## disilicon carbide (No. 8)
r²SCAN results
lattice constant a: 14.69 Å
lattice constant b: 3.272 Å
lattice constant c: 7.292 Å

## LaHfSbO6 (No. 149), (11-20) surface plane, 8.1 Å thick
HSEsol results
electron affinity: 3.62 eV

## Cs2CoSiO4 (No. 36), vanadium-for-Si substitution, on 1 of 4 sublattice sites
r2SCAN+rVV10 results
net spin moment of the cell: 11 μB
largest spin moment on one atom: 2.477 μB

## ScPd6Sb (scandium palladium antimonide) (No. 123), neutral V_Sc, calculated in a cell of 32 atoms
r²SCAN results
density of states within about 0.4 eV of the Fermi level: 0.487 states/eV per atom

## Sr2IrBiO6 (strontium iridium bismuth oxide) (No. 2)
HSE results
remark: not the ground state
largest spin moment on one atom: 1.039 μB

## NbV2C2 (niobium vanadium carbide) (No. 166), (11-20) surface plane, 7.5 Å thick
HSE03 results
remark: doubtful
work function: 3.51 eV

## MgCdZnTe3 (magnesium cadmium zinc telluride), slab model of the (010) surface, ~9 Å thick, indexed on the ordered crystal's axes, outermost Te replaced by S
GAM results
ionization energy: 5.50 eV

## Sc2CuSe4 (I41/amd), Cl substituting for Se, 1 in 16
r²SCAN results
density of states within about 0.4 eV of the Fermi level: 0.465 states/eV per atom

## Cu4Mg2TiSnS2Te6 (No. 8)
PET-OMat-S (machine-learned potential) results
formation energy: -0.45 eV per atom

## Sr2Al7Si (P-4m2), neutral Sr interstitial, 40-atom cell
rMS-RPBEl results
density of states within about 0.4 eV of the Fermi level: 0.320 states/eV per atom

## intermetallic Sr2CaLaIr (No. 123), Au_Ir, on 1 of 6 sublattice sites
MS0 results
remark: doubtful: it includes the strain energy of another functional's geometry
substitution energy: -0.97 eV

## Hf2TaMoSi2 (Pmn21), neutral Si vacancy (next to 5 Hf, 1 Mo and 3 Ta), 24-atom cell
HSE results
density of states within about 0.4 eV of the Fermi level: 0.341 states/eV per atom

## KScIn2Br6 (potassium scandium indium bromide) (No. 146), neutral V_Br (site 1 of 2), pure-element reservoirs, 30-atom supercell
MS0 results
remark: doubtful: it includes the strain energy of another functional's geometry
formation energy: 3.24 eV

## intermetallic AuInBi (No. 156), neutral Bi_In (site 3 of 3), calculated in a cell of 36 atoms
GGA-PBEsol results
density of states within about 0.4 eV of the Fermi level: 0.389 states/eV per atom

## SnPbGe10S2Se10 (Cm)
PET-OMAD-S (machine-learned potential) results
volume: 22.6 Å³ per atom

## ordered In0.6Ga0.4Sb (No. 119), (100) surface plane, 4.5 Å thick
r²SCAN results
electron affinity: 3.99 eV